At the TASK level, S-decorated O vacancy near the interface of amorphous Al2O3 on amorphous InGaZn4O7 (depth in a-Al2O3 = 0.1 Å, relative to interface 1) (remark: one site in one model; a metastable level in HSE06; the glass itself may hold the carrier; the defect moves or rebonds away from this site; its depth differs with its charge; the same calculation in HSE06 missed its lab check) shows a Fermi level above the amorphous InGaZn4O7 VBM at which charge states +2 and +1 have equal formation energy of 1.50 eV.